First-principles data

ZnVO3 in No. 63 by r²SCAN => V/N 13.9 Å³/atom
HfCoGe2 in P4/nmm, +1.5% biaxial strain in the (110) plane by HSE => lowest optical phonon frequency at Γ (imaginary shown as negative) 91.49 1/cm
Sc2PtAg in No. 123, constrained to the Sc2NiAg lattice by SOGGA => density of states within about 0.2 eV of the Fermi energy 0.743 states/eV per atom, mean Fermi velocity ⟨vF⟩ 4.792 10⁵ m/s
selenious anhydride in No. 15 by optB88-vdW (remark: doubtful: it relaxed to a cell whose proportions differ from the given one's by over 8%) => lowest optical phonon frequency at Γ (imaginary shown as negative) 102.2 1/cm